DFT results

(0001) face of beta-Si$_{3}$N$_{4}$ bearing 6.0 NH$_{2}$ and 6.0 NH species per square nanometre, surface N atom (bonded to 2 H and Si, and to Zr of the adsorbate; donating an H bond to N; 0.1 Å above the adsorbate-free surface's top heavy atom; one of 3 alike) beside the adsorbed product of the step N-ZrCl3* + NH3 → N-ZrCl2(NH2)* + HCl (earlier: ZrCl4 binds at N-H and loses Cl as HCl), at a coverage of 0.67/nm²; r²SCAN on r²SCAN+rVV10 geometries (remark: the product may have lower forms); Bader charge of N (ground state) -1.63 e; Bader charge of N (with the core hole, counting its charge) -1.47 e; range of the initial-state N 1s shifts over the like atoms (highest less lowest) 0.41 eV
TiN(001)/monoclinic HfO$_{2}$(010)/TiN(001) capacitor, N atom (bonded to 5 Ti at 2.04 to 2.18 Å and 1 Hf at 2.68 Å; in the electrode's outer plane) in a stack; r²SCAN (remark: one small model of the interface; the stack has a lower, rebuilt form); Bader charge of N (ground state) -1.77 e